We ran r2SCAN on B1 chromium monocarbide (-3% biaxial (001) strain at constant perpendicular cell length) (remark: doubtful) and found that its lowest ω_opt(Γ) (< 0 if imaginary) is 449.6 cm⁻¹.